An O atom (bonded to 2 Ga and 1 Zn; 3.26 Å from the defect) at an O vacancy holding one H (charge +1; as H on metal; the missing O was bonded to 1 In, 1 Ga and 1 Zn; nearest metals Ga at 1.7 Å, Zn at 2.0 Å, In at 2.3 Å, Ga at 2.8 Å and Ga at 3.3 Å) in InGaZnO4 (amorphous, low density, 5.53 g/cm³) was studied in HSE06 on r2SCAN geometries (remark: such values missed their lab check; a learned potential made the glass; includes a lasting rearrangement of the glass; the sign means little, as η is near 1), where its C_Q(¹⁷O) equals -4.73 MHz.
Within HSE, interstitial Al in monoclinic Ga2O3 (most stable configuration on the diffusion path) (remark: a rival form or path lies close; not checked against measurements) is found to have a minimum eigenvalue of the elastic dipole tensor P(q = +3), electron chemical potential at the VBM (positive for a defect that expands the host) of 7.3 eV, an intermediate principal value of the elastic dipole tensor (positive = expansive) for charge state +3, Fermi level at the VBM of 15.1 eV and a largest eigenvalue of the defect force-dipole tensor at charge +3, with the Fermi level at the valence band edge (positive when the defect expands the lattice) of 20.0 eV.
RhO(hfac) adsorbed on Rh(111) (hfac: hexafluoroacetylacetonate) was studied in rev-vdW-DF2, where its maximum C-F bond length within the adsorbate equals 1.36 Å.
the dissociative attachment process e + MoF2Cl → Cl + MoF2⁻ in the gas phase was studied in r2SCAN-D4//ωB97X-D3(BJ) (remark: not checked against measurements; a ground state's spin is unsure), where its thermochemical reaction threshold ΔE(0 K) equals 2.88 eV.
a substrate-free HfO2 film 8 cation layers thick, cut parallel to the (011) plane of the monoclinic P21/c crystal (exchange of one O for 2 F on both faces, 2 per face per 37 Å² cell) was studied in r2SCAN+rVV10 (remark: not checked against measurements), where its mean d(cation–F) for 1-coordinate F at the surface equals 1.89 Å, its average atoms-in-molecules (AIM) charge per surface F atom bonded to 1 cation equals -0.66 e, its average bond length d_avg of surface F coordinated to 2 metal atoms equals 2.08 Å, its average Bader charge of 2-fold coordinated surface F equals -0.73 e, its average bond length d_avg of surface F coordinated to 3 metal atoms equals 2.24 Å and its average Bader charge of 3-fold coordinated surface F equals -0.78 e.
Within PBEsol + Landauer transport, the Σ3 [1-10] (11-1)/(-1-15) asymmetric tilt boundary in fcc iridium (remark: the same calculation in r2SCAN missed its lab check) is found to have a Sharvin-corrected specific resistance of 0.497 fΩ m², a mean reflection coefficient for electrons arriving from the (11-1) grain of 47.8 %, a mean reflection coefficient for electrons arriving from the (-1-15) grain of 51.4 % and a G/A (Landauer) of 0.9980 ×10¹⁵ S/m².
the gas-phase reaction TiCl3(dmp) → TiCl3 + dmp (dmp: 3-dimethylaminopropyl) was studied in a collision-limit estimate on CCSD(T)//PBE0-D3(BJ) (remark: not checked against measurements), where its upper limit of log10 k∞ (k∞ in s⁻¹) at 200 °C equals -11.1, its upper limit of log10 k∞ (k∞ in s⁻¹) at 300 °C equals -5.5 and its upper limit of log10 k∞ (k∞ in s⁻¹) at 400 °C equals -1.6.
Within dielectric-dependent range-separated hybrid r2SCAN, an adatom of H on free-standing monolayer WS2 (2H) under 4% biaxial tension (remark: depends on the cell's size; the same atoms are lower as another defect; such values missed their lab check) is found to have a (0/-) CTL above the VBM of 2.07 eV, a (0/-) CTL below the CBM of -0.16 eV and an absolute (0/-1) transition level (vacuum level = 0) of -4.10 eV.